Calculated properties

PBEsol gives IrPt₂Sn (P4/mmm, No. 123) a bulk modulus of 250 GPa.
PBEsol gives MnO₃Sr₂ (Immm, No. 71) (+1% uniaxial strain along [010], other dimensions held) a lowest optical phonon at the zone centre (negative if imaginary) of 124.7 cm⁻¹.
optB88-vdW gives GeInSbSe₄ (R3m, No. 160) (+4.5% shear strain between [11-20] and [0001]) an energy relative to the unstrained cell of 2.933 meV/atom and a shear stress of 0.790 GPa.
HSE06 gives LaHfNi2Ge2 (P-3m1) a formation energy of -0.8 eV/atom.
PBEsol predicts that MoNa₂O₂Se₂ (C2/c, No. 15) has an elastic Debye temperature of 137.1 K.
r2SCAN+rVV10 gives N₂Ru (Pnnm, No. 58) a formation energy of 0.1 eV/atom.
Experiment gives Co2Ge (P63/mmc) a band gap of 0 eV (hexagonal, metallic, no gap). MS1 predicts that hexagonal Co₂Ge (P6₃/mmc, No. 194) has a calculated band gap of 0.0 eV.
Experiment gives AlN (P63mc) a band gap of 6.2 eV (wurtzite, 300 K, direct). SCAN+rVV10 gives wurtzite AlN (P6₃mc, No. 186) a calculated band gap of 4.9 eV.
HSEsol gives GaMnRh₂ (Fm3̄m, No. 225) (+1.5% uniaxial strain along [001], other dimensions held) a density of states within about 0.2 eV of the Fermi level of 0.278 states/eV per atom, a spin polarisation near the Fermi level of 10.25 %, a largest spin moment on one atom of 4.182 μB, an energy relative to the unstrained cell of 2.741 meV/atom and a uniaxial stress, positive in tension of 4.377 GPa.
HSE06 predicts that ScV₄W (F4̄3m, No. 216) (remark: doubtful: the average over energy may be far from the value at the Fermi level itself, and can even change the other way) has a density of states within about 0.2 eV of the Fermi level of 1.475 states/eV per atom.
PBEsol gives BC₃Ti₃ (P4/mmm, No. 123) a lowest optical phonon at the zone centre (negative if imaginary) of 190.5 cm⁻¹, a resistivity from phonons at 300 K (in the basal plane) of 29.46 μΩ cm, a resistivity from phonons at 300 K (along c) of 76.22 μΩ cm, an electron-phonon coupling constant λ of 0.679 and an electrons' mean free path at 300 K of 5.767 nm.
DSH gives RbLaO2 (R3m) a calculated band gap of 6.3 eV.